With BLYP, we obtain for neutral interstitial O (O_i) in β-silicon nitride (28-atom simulation cell, N-rich chemical potentials) (remark: doubtful: it includes the strain energy of another functional's geometry) a formation energy E_f of 1.80 eV.
With r2SCAN meta-GGA, we obtain for a Nb substitutional on W (Nb_W) (3-fold site) in trigonal W2Ti2C3Si (P-3m1) (8.33% Nb doping) a cell parameter a of 3.076 Å, a cell parameter along the c axis of 22.55 Å, a ⟨d⟩ from the doped site to its 3 NNs of 2.179 Å and a relative variation of the volume per atom of 0.383 %.
With PBE+D3(BJ), we obtain for monoclinic In6Se5S (Cm) a directionally averaged hole effective mass (harmonic mean) of 0.260 mₑ.
Calculations on the (100) surface of orthorhombic WMoGe2Si2 (Cmmm) (4.7 Å slab) with r2SCAN meta-GGA (remark: doubtful: it includes the strain energy of another functional's geometry) yield an E_surf of 1.93 J/m2.
With GGA-PBEsol, we obtain for a vanadium substitutional on Zr in cubic CeZrNi4 (F-43m) (1 in every 4 substituted) a cell parameter a of 6.950 Å, a ⟨d⟩ from the doped site to its 16 NNs of 2.888 Å and a relative variation of the volume per atom of -0.970 %.
With optB88-vdW, we obtain for trigonal TiGe3O8 (P3m1) a calculated energy band gap of 3.16 eV.
With LAK, we obtain for neutral interstitial H (H_i) in monoclinic CdZnW2O8 (P2) (24-atom cell, μi = μi(pure element)) (remark: doubtful: it includes the strain energy of another functional's geometry) a formation energy E_f of 1.01 eV.
Calculations on the (010) surface of alpha-vanadium pentoxide (5.8 Å slab) with DFT-LDA yield an ionization potential (IP) of 6.59 eV.
With MS2, we obtain for a P substitutional on O (P_O) in pyrite iridium oxide (12.5% P doping) (remark: doubtful) a DOS within ~0.4 eV of EF of 0.465 states/eV per atom.
Calculations on the neutral Si vacancy (V_Si) (site 1 of 2) in orthorhombic SnSi3O8 (Cmmm) (24-atom host supercell) with SCAN yield a calculated widest band gap in the vicinity of the Fermi level of 3.827 eV and a calculated energy of the lowest unoccupied state relative to the highest occupied state of 0.000 eV.
Calculations on monoclinic Sc3In2N5 (C2/m) with r2SCAN meta-GGA yield a ΔEf of -1.28 eV atom⁻¹.
Calculations on the (010) surface of orthorhombic platinum silicide (9.0 Å slab) with GGA-PBEsol yield an E_surf of 1.70 J/m2.
With GGA-PBE, we obtain for the (001) surface of tetragonal Ru2Al3 (I4/mmm) (21.4 Å slab) a work function φ of 3.35 eV.
Calculations on the (010) surface of orthorhombic Mo4Ag (Fmmm) (4.4 Å slab) with PET-OMat-S (machine-learned potential) yield an E_surf of 1.99 J/m2.
Calculations on the (11-20) surface of rhombohedral TiSiC2 (R3m) (9.6 Å slab) with GGA-PBEsol (remark: doubtful: it includes the strain energy of another functional's geometry) yield an E_surf of 2.07 J/m2.
Calculations on trigonal GaAlNAs (P3m1) with GGA-PBEsol yield an atomic volume of 16.5 Å^3/atom.